DFT results

| compound | case | method | remark | mean energy of the Hf d level in the conduction band (above the valence band edge) [eV] | bottom of the Hf d level in the conduction band (above the valence band edge) [eV] | top of the Hf d level in the conduction band (above the valence band edge) [eV] | filling of the Hf d level in the conduction band [%] | share on Hf of the Hf d level in the conduction band [%] |
|---|---|---|---|---|---|---|---|---|
| Hf-doped MgZnO<sub>2</sub> (Pmc2₁), 6.25% Hf_Zn, 1.3×10²¹ cm⁻³ | long-range-ordered alloy, regularly spaced neutral dopants, constrained to the pristine r2SCAN cell, no SO coupling | TASK on r2SCAN geometries | not checked against measurements | 7.06 | 6.55 | 7.83 | 0.0 | 49 |